Crystal & System & Method & Remark & Potential energy referenced to the undisturbed surface and a distant projectile [eV] \\
\hline
fluorinated monoclinic HfO2(-111), with 18.3 F per nm², after adding 3.1 HF per nm² & one impact of a neutral 25 eV Ar atom, incident along the normal, on a line that passes 1.60 Å from F 2.5 Å below the top and 0.76 Å from F 3.6 Å below the top, slab at 0 K, at the moment of the greatest force on the projectile & RPBE on r2SCAN geometries & not checked against measurements; one trajectory, not a mean & 9.93 \\
Si$_{0.5}$Ge$_{0.5}$(100)-p(2×2) (clean, buckled dimers) & one impact of a neutral 35 eV Ar atom, incident along the normal, aimed at a point 0.1 Å from the highest atom, which is Ge, on a line that passes 0.09 Å from Ge at the top and 1.84 Å from Ge 1.7 Å below the top, slab at 0 K, at the moment of the greatest force on the projectile & PBEsol on r2SCAN geometries & not checked against measurements; one trajectory, not a mean & 21.43 \\
dimerized Si(100) (2×1) with a single Br chemisorbed on every dimer atom & one impact of a neutral 25 eV Cl atom, perpendicular incidence, path 0.93 Å from Br lying 2.1 Å above the top and 0.70 Å from Si lying at the top itself, slab temperature 0 K, at the time of largest force on the projectile & RPBE on r2SCAN geometries & not checked against measurements; one trajectory, not a mean & 11.20 \\
TiN(111), with a full layer of NH in the places of the next N & one impact of a neutral 25 eV Ar atom, incident along the normal, on a line that passes 1.44 Å from H 1.0 Å above the top and 1.54 Å from H 1.0 Å above the top, slab at 0 K, at the moment of the greatest force on the projectile & r2SCAN+rVV10 on r2SCAN geometries & not checked against measurements; one trajectory, not a mean & 16.71 \\
uncovered Cu(111) substrate & one impact of a neutral 35 eV Ar atom, incidence angle 0° from the normal, aiming point displaced 0.1 Å from the centre of the widest gap between the outermost atoms, closest approach of the incident line 1.36 Å to one topmost Cu and 1.47 Å to another, substrate temperature 0 K, at the moment of largest force on the projectile & PBEsol on r2SCAN geometries & not checked against measurements; one trajectory, not a mean & 15.72 \\